Computed values

- Cs2 O4 Te1 (Pnma, #62), (101) surface plane, outermost layer 2 O, subsurface Cs: r²SCAN surface energy 0.22 J/m2
- Ca1 O4 Sc2 (Fd-3m, #227), N_O, at the chemical potential limit most favorable to the defect: r2SCAN with HSE06 band edges (remark: further charges may be stable) formation energy with Fermi level in mid gap 1.91 eV
- B2 Mo1 O9 Pr2 (P-1, #2), Be_B, atomic position 2i: 0.24, 0.75, 0.84: r2SCAN with HSE06 band edges emission width at 300 K (electron capture at charge 0) 0.80 eV
- Ba1 O4 Te1 (P2_1/c, #14), (100) surface plane, outermost layer O, subsurface Ba, from the bulk band edges: r²SCAN electron affinity 2.19 eV